* CdInAsS in R3m: G0W0@r2SCAN (with r2SCAN's spin-orbit coupling added) computed minimum direct band gap (G0W0+SOC) 0.91 eV, computed energy of the minimum direct gap above Eg in G₀W₀ with SO coupling 0.00 eV
* wurtz-stannite Li₂CdSiS₄: G0W0@r2SCAN (with r2SCAN's spin-orbit coupling added) computed minimum direct band gap (G0W0+SOC) 4.62 eV, computed energy of the minimum direct gap above Eg in G₀W₀ with SO coupling 0.05 eV